crystal & system & method & remark & mean adsorption energy per F atom (F taken from gaseous HF minus ½ H2, negative if exothermic) [eV] \\
\hline
F-atom adlayer on RuAl(100) (Al-terminated) & fluorine coverage 5.6 nm⁻² & r²SCAN+rVV10 on rescaled rev-vdW-DF2 geometries & the same calculation in rev-vdW-DF2 missed its lab check on pure metals; has an imaginary mode, so a lower structure may lie near & -1.96 \\
layer of atomic F on the Si-terminated C49-TiSi2(021) surface & axes a < c < b, 9.8 F atoms/nm² & RPBE on rescaled rev-vdW-DF2 geometries & the same calculation in rev-vdW-DF2 missed its lab check on pure metals; the real surface would probably be partly covered by its own adatoms & -1.05 \\